copper (Fm-3m, #225), P substituting for Cu at the unstable stacking fault for 1/2[1-10] slip on (110) by PBEsol on r2SCAN geometries (remark: not checked against measurements) → ΔE_seg (site adjacent to the fault plane, nearest position, negative = segregation favored) -0.635 eV
Mo_Sc in ScSi(010) (Sc termination, depth 2.6 Å), axes c < a < b by r2SCAN+rVV10 on rescaled rev-vdW-DF2 geometries (remark: the same calculation in rev-vdW-DF2 missed its lab check on pure metals; run without spin, though it may be magnetic; reference state: run without spin, though it may be magnetic) → seg. energy (ref. like site at depth 4.8 Å, negative favors this site) 0.17 eV
gallium phosphide (F-43m, #216), As substituting for Ga at the (111) coherent twin boundary, a rotation twin, charge 0 by r2SCAN (VASP) (remark: not checked against measurements) → ΔE_seg (site adjacent to the fault plane, nearest position, negative = segregation favored) -0.053 eV, segregation energy at the lowest-energy site near the fault (negative = bound) -0.139 eV, change in the fault energy per 1% of sites (of the Ga sites, estimated for a dilute random solution) -2.0 mJ/m²
Zn in place of one Si atom 0.6 Å below the Co/Si-terminated CoSi(100) surface by RPBE on rescaled rev-vdW-DF2 geometries (remark: the same calculation in rev-vdW-DF2 missed its lab check on pure metals) → seg. energy (ref. like site at depth 4.4 Å, negative favors this site) -0.22 eV